Co6Ni3Cu (Amm2) | EAM (force field) | shear modulus (Hill average) 68.98 GPa | Young's modulus (Hill average) 182.8 GPa | Poisson's ratio (Hill average) 0.325 | longitudinal speed of sound in a polycrystal 5.484 km/s | transverse speed of sound in a polycrystal 2.793 km/s | elastic Debye temperature 417.2 K
Br$_2$CsFSn (P2$_1$/m, #11) | DFT-PBEsol | shear modulus (Hill average) 7.99 GPa | Young's modulus (Hill average) 20.43 GPa | Poisson's ratio (Hill average) 0.278 | longitudinal speed of sound in a polycrystal 2.348 km/s | transverse speed of sound in a polycrystal 1.302 km/s
HfMoN$_2$ (P$\bar{6}$m2, #187) | PET-OMAD-S (machine-learned potential) | shear modulus (Hill average) 170.9 GPa | Young's modulus (Hill average) 428.1 GPa | elastic constant C11 515.4 GPa | elastic constant C12 149.9 GPa | elastic constant C13 170.8 GPa | elastic constant C33 591.7 GPa
HgMgTe$_6$Zn$_4$ (Cm, #8) | DFT-PBEsol | shear modulus (Hill average) 18.64 GPa | Young's modulus (Hill average) 49.21 GPa | Poisson's ratio (Hill average) 0.320
Bi$_4$Se$_5$Te (Cm, #8) | rVV10 | shear modulus (Hill average) 16.71 GPa | Young's modulus (Hill average) 43.21 GPa | highest zone-centre vibration of the computed cell 164.0 cm⁻¹ | energy of mixing from Bi2Te3 and Bi2Se3 in the R3m structure -0.168 meV/atom | Poisson's ratio (Hill average) 0.293
Au2Ag3 (C2/m) | EAM (force field) | shear modulus (Hill average) 34.20 GPa | Young's modulus (Hill average) 94.25 GPa | Poisson's ratio (Hill average) 0.378 | longitudinal speed of sound in a polycrystal 3.504 km/s | transverse speed of sound in a polycrystal 1.551 km/s | elastic Debye temperature 203.6 K
CFLaN$_2$ (P2$_1$/m, #11) | DFT-r2SCAN | shear modulus (Hill average) 39.20 GPa | Young's modulus (Hill average) 103.1 GPa | Poisson's ratio (Hill average) 0.316 | longitudinal speed of sound in a polycrystal 5.453 km/s | transverse speed of sound in a polycrystal 2.830 km/s | elastic Debye temperature 396.7 K
CrIn$_2$O$_6$Sc (R3, #146) | DFT-PBEsol | shear modulus (Hill average) 77.37 GPa | Young's modulus (Hill average) 203.3 GPa | elastic constant C11 310.8 GPa | elastic constant C12 158.1 GPa | elastic constant C13 126.8 GPa | elastic constant C33 227.2 GPa
BaGaPd$_2$ (P6$_3$/mmc, #194) | PET-OMat-S (machine-learned potential) | shear modulus (Hill average) 19.99 GPa | Young's modulus (Hill average) 52.97 GPa | elastic constant C11 101.8 GPa | elastic constant C12 51.39 GPa | elastic constant C13 24.71 GPa | elastic constant C33 68.06 GPa
LaO$_6$SbSn (P312, #149) | MACE-MPA-0 (machine-learned potential) | shear modulus (Hill average) 52.78 GPa | Young's modulus (Hill average) 138.6 GPa | elastic constant C11 234.2 GPa | elastic constant C12 109.1 GPa | elastic constant C13 79.10 GPa | elastic constant C33 149.2 GPa
AsGa$_2$In$_2$Sb$_3$ (P3m1, #156) | MACE-MPA-0 (machine-learned potential) | shear modulus (Hill average) 21.47 GPa | Young's modulus (Hill average) 55.70 GPa | elastic constant C11 74.79 GPa | elastic constant C12 35.15 GPa | elastic constant C13 25.21 GPa | elastic constant C33 90.79 GPa
Ag$_3$Cu$_4$ (I4/mmm, #139) | EAM (force field) | shear modulus (Hill average) 35.23 GPa | Young's modulus (Hill average) 96.78 GPa | elastic constant C11 194.9 GPa | elastic constant C12 85.24 GPa | elastic constant C13 120.2 GPa | elastic constant C33 127.0 GPa